formula & case & theory & remark & result \\
\hline
a free-standing (100) film of 6 cation layers cut from polar orthorhombic (Pca21) ZrO2 & polar axis c, with 1 × (O replaced by 2 Cl) on each face per 26 Å² cell & r2SCAN+rVV10 & not checked against measurements & specific surface energy (mean of both faces, relative to the crystal and free HCl and H2O at 0 K) 1.03 J m⁻²; energy with respect to the bulk monoclinic (P21/c) phase and isolated HCl and H2O molecules at 0 K 310.0 meV per cation; E_rel of the parent crystal (reference: bulk monoclinic P21/c) 34.8 meV per cation; reaction energy relative to the bare film per O replaced by 2 Cl, consuming HCl and releasing H2O (negative if favorable) -1.185 eV; magnitude of the vacuum-level offset between the two faces 0.00 eV; Δ(E_vac − E_VBM) relative to the bare film (bulk VBM, mean of the two faces) 0.76 eV \\
nonpolar o-phase (Pbcn) HfO2 (101) film with 5 layers of metal ions and vacuum on both sides & indices based on a 4.9 × 5.7 × 5.2 Å unit cell, bare surfaces & one-shot HSE06 on r2SCAN+rVV10 orbitals and geometries & not checked against measurements & specific surface energy (mean of both faces) 1.68 J m⁻²; E − E(bulk monoclinic P21/c) 919.9 meV per cation; E_rel of the parent crystal (reference: bulk monoclinic P21/c) 65.4 meV per cation \\
isolated slab with 3 metal-atom layers built from bulk P21/c Hf0.5Zr0.5O2 in the (111) orientation & Hf and Zr alternating plane by plane, 4 surface O swapped for 2 F apiece on each side of a cell of area 49 Å² & HSE06 on r2SCAN+rVV10 geometries & not checked against measurements & specific surface energy (mean of both faces, relative to the crystal and free HF and H2O at 0 K) -0.75 J m⁻²; energy with respect to the bulk monoclinic (P21/c) phase and isolated HF and H2O molecules at 0 K -383.9 meV per cation; reaction energy relative to the bare film per O replaced by 2 F, consuming HF and releasing H2O (negative if favorable) -1.551 eV; magnitude of the vacuum-level offset between the two faces 0.00 eV; Δ(E_vac − E_VBM) relative to the bare film (bulk VBM, mean of the two faces) 2.83 eV \\